* an interstitial O at the 180° domain wall on (100) in polar orthorhombic (Pca21) Hf0.5Zr0.5O2, with the tetragonal pattern reversed and the polar layers in register, cations ordered in planes that alternate along c, charge -2, defect at (0, 0, 0.5) of the non-polar parent's cell, one defect per 51 Å² of wall: PBEsol on r2SCAN+rVV10 geometries (remark: not checked against measurements; uncorrected for its images' field, which can attract the wall) absolute domain-to-domain energy difference of the defect 0.010 eV